DFT results

## FeRh2Sb (I4/mmm)
GGA-PBEsol results
heat of formation: -0.21 eV per atom

## ScSn₂TaO₆ (Amm2)
r²SCAN results
K0: 108 GPa

## ZrPtPdZn (I4̄m2)
GGA-PBEsol results
lowest zone-centre optic mode frequency (negative when imaginary): 113.1 cm-1

## CdSnO₃ (cadmium metastannate) (R3c)
r2SCAN+D3(BJ) results
directional harmonic mean hole mass ⟨1/mh*⟩⁻¹: 2.175 mₑ
highest Γ-point phonon frequency of the simulation cell: 722.6 cm-1

## LuAuO₂ (P6₃/mmc)
GGA-PBEsol results
electron effective mass: 0.61 mₑ

## Sc2ZrMg (Pmmm)
WC results
remark: doubtful: it includes the strain energy of another functional's geometry
heat of formation: 0.03 eV per atom

## Cd₂Sn₂S₃Se (Cm)
r²SCAN results
shear modulus (VRH average): 24.34 GPa
VRH Young's modulus: 63.03 GPa
Poisson's ratio (Voigt–Reuss–Hill average): 0.295
longitudinal acoustic velocity (polycrystalline average): 3.829 km/s
polycrystalline transverse sound velocity: 2.066 km/s
Debye characteristic temperature from elastic data: 240.7 K

## In₂S₃ (indium(III) sulfide) (C2/m)
r²SCAN results
density ρ: 4.662 g/cm³
average nearest-neighbor distance: 2.579 angstrom
unit-cell parameter a: 6.571 angstrom
b lattice parameter: 11.39 angstrom
unit-cell edge length c: 6.594 angstrom
interaxial angle β in the conventional cell: 109.8 degrees
experimental value: In2S3 (β, I41/amd): density 4.613 g/cm³ (single crystal)

## FeIn₂Si (P6₃/mmc)
GGA-PBEsol results
mean atomic volume: 17.7 Å3/atom

## Li₂InI₃ (P4̄m2), under 4 GPa
DFT-LDA results
mean atomic volume: 27.1 Å3/atom

## Ti₂AgAl₃ (Cmmm), +1.5% (010) biaxial strain
HSE12 results
lowest zone-centre optic mode frequency (negative when imaginary): 112.0 cm-1

## MgMo2O4 (Fd-3m), at 9 GPa
PET-OMAD-S (machine-learned potential) results
remark: without LO-TO splitting
top zone-centre optical mode: 787 cm-1